Crystal & Symmetry & System & Functional & Result \\
\hline
orthorhombic Sr$_2$Sb$_2$S$_5$ & Ima2, #46 & - & r2SCAN+rVV10 & electron effective mass 0.25 mₑ \\
Tl2CuNiF6 & P4/mmm & - & r2SCAN+U & ΔH$_f$ -2.02 eV per atom \\
ScTi2NiIr2Al3 & Amm2 & 193Ir Mössbauer spectrum & r²SCAN & Ir Mössbauer shift δ (w.r.t. Ir metal) 1.51 mm/s \\
monoclinic Hf$_2$TiNi$_2$Pd$_2$As$_4$ & Pm, #6 & - & r²SCAN & theoretical VBM–CBM gap 0.00 eV \\
CH6N8O5 & P21/m & - & r2SCAN+rVV10 & average Bader charge of C 1.83 e; average Bader charge of H 0.55 e; average Bader charge of O -0.65 e; average Bader charge of N -0.23 e \\
orthorhombic SmRuGe & Pnma, #62 & - & r²SCAN & real part of the relative permittivity at 633 nm 2.6; imaginary permittivity ε″ at 633 nm 17 \\
SrU2S6 & P-31m & - & r2SCAN+rVV10 & average Bader charge of Sr 1.61 e; average Bader charge of U 2.20 e; average Bader charge of S -1.00 e \\
hexagonal Y$_3$Rh$_2$PtIn$_3$ & P$\bar{6}$2m, #189 & - & r²SCAN & rigidity modulus 30.9 GPa; Young's modulus E 84.6 GPa; Poisson ratio 0.37; ρ$_{calc}$ 8.74 g/cm^3; bulk modulus (K) 107 GPa; universal anisotropic index 0.75 \\
tetragonal PrNi$_2$Sb$_2$ & P4/nmm, #129 & - & r²SCAN & per-atom electron population of the occupied Pr(5d) states 2.4; centroid of the occupied Pr 5d PDOS (E$_F$ = 0) -2.66 eV; per-atom electron population of the occupied Ni(3d) states 9.0; centroid of the occupied Ni 3d PDOS (E$_F$ = 0) -1.94 eV; per-atom electron population of the occupied Sb(5s) states 1.6; centroid of the occupied Sb 5s PDOS (E$_F$ = 0) -10.15 eV \\
Mg5Pt3 & I4/mcm & - & r²SCAN & bandgap calculated with spin–orbit coupling (SOC) 0.00 eV \\
orthorhombic La$_5$IrAu$_2$N & Cmc2$_1$, #36 & - & r²SCAN & density of states at the Fermi level 0.70 per eV per atom \\
La2W2C3 & C2/m & - & r²SCAN & minimum W–C interatomic distance 2.05 Å; minimum La–C interatomic distance 2.59 Å \\